Simulation summary

Crystal	System	Functional	Si-O Wiberg bond order (bond to the leaving group)	Intrinsic atomic orbital charge on the central Si [e]	Intrinsic atomic orbital charge on the leaving O [e]
sixth transition state in the aqueous cleavage of the Si-O bond of SiF3-OPO(OH)2 (a cluster model of phosphosilicate glass) by HF2⁻	3 further explicit waters, etchant at 1 mol/L, associative path; at this point: Si-O breaks	ωB97M-V/SMD//B3LYP-D4	0.04	2.09	-1.04